Calculated properties

[DD-r²SCAN] bixbyite diindium trioxide [Ia-3], Ir_In, at the In site with 6 O neighbors (average distance 2.18 Å), spin moment 2 μB in the +2 charge state and 1 μB in the +1 charge state (remark: such values missed their lab check): E_em^vert (e⁻ capture, initial q = +2) = 1.08 eV, optical ionization energy (vertical) for electron detrapping from charge +1 = 2.70 eV